Calculated properties

Q: What does HSE12 give for In-site Ga in monoclinic indium orthoniobate (1 of 4 replaced)?
A: The calculated largest gap near EF is 5.269 eV and the calculated HOMO-LUMO gap is 5.269 eV.